SnSi4C5 in P3m1, no. 156, In-on-Sn substitution (In_Sn), 1/4 substitution by r²SCAN+rVV10 (remark: doubtful: it includes the strain energy of another functional's geometry) → energy of substitution 0.61 eV
HfZrC2 in R-3m, Cl substituting for C, 1 in 32 by r²SCAN (remark: doubtful) → energy of substitution 0.44 eV
orthorhombic CaCl2 in Pnnm, Se substituting for Cl, 1 in 16 by r²SCAN → energy of substitution 3.08 eV
Hf3SnO8 in Immm, Al substituting for Hf (site 1 of 2), 1 in 6 by SevenNet-l3i5 (machine-learned potential) → energy of substitution 4.39 eV
AlGaB4N6 in Cm, no. 8, Sn-on-Al substitution (Sn_Al), 1/6 substitution by PBE → energy of substitution 7.98 eV
Al5GaN6 in P3m1, no. 156, Se-on-N substitution (Se_N) (site 5 of 6), 1/24 substitution by SevenNet-0 (machine-learned potential) → energy of substitution 3.59 eV
AlGa2As3 in P63mc, no. 186, Cd-on-Ga substitution (Cd_Ga) (site 2 of 2), 1/12 substitution by r²SCAN → energy of substitution 1.22 eV
TiSrO3 in P4/mbm, no. 127, F-on-O substitution (F_O) (site 2 of 2), 1/18 substitution by vdW-DF-C09 (remark: doubtful: it includes the strain energy of another functional's geometry) → energy of substitution -0.32 eV
Ga4PAs3 in R3m, no. 160, Sn-on-Ga substitution (Sn_Ga) (site 4 of 4), -0.5% biaxial strain in the (0001) plane (cubic {111}), 1 in 16 substituted by PBE (remark: doubtful) → energy of substitution 1.38 eV
CsCl-type AlRu, Hg-on-Al substitution (Hg_Al), 1/16 substitution by SevenNet-l3i5 (machine-learned potential) → energy of substitution 3.23 eV
GaAlNAs in P3m1, Cd substituting for Al, under -1% of biaxial strain in the (0001) plane (on the ordered crystal's own axes), 1 in 9 by SevenNet-0 (machine-learned potential) → energy of substitution 1.56 eV
Zn6S5Se in P3m1, no. 156, As-on-S substitution (As_S) (site 5 of 5), 1/20 substitution by PBEsol → energy of substitution 2.51 eV
6R-CaSi2, As-on-Si substitution (As_Si) (site 1 of 2), 1/16 substitution by PET-OMat-S (machine-learned potential) → energy of substitution 0.16 eV
VMoS4 in P-6m2, no. 187, Bi-on-Mo substitution (Bi_Mo), 1/4 substitution by vdW-DF (remark: doubtful: it includes the strain energy of another functional's geometry) → energy of substitution 6.11 eV
SnZrSe4, Ga-on-Sn substitution (Ga_Sn) in a sheet, 1/6 substitution by r²SCAN → energy of substitution 0.38 eV
AlSc2 in P63/mmc, no. 194, Ga-on-Al substitution (Ga_Al), 1/12 substitution by SevenNet-0 (machine-learned potential) → energy of substitution -0.47 eV